Computed values

Calculations on the band of the antisymmetric Si-C stretch of CH3 bonded to Si (mixed with the rock of CH3 bonded to Si; one mode per cell) at the reacting site after the step SiMe3(NMe2) → SiMe3* + NMe2* on bare Si(100), with buckled dimers (p(2×2)) (1.2 nm² cell) with r2SCAN+rVV10 (remark: not checked against measurements; this method's intensities are noisy on Si and Ge, and weak ones by twofold or more; the product may have lower forms) yield an integrated IR absorption intensity per cell, polarised along the surface normal of 0.1 km/mol.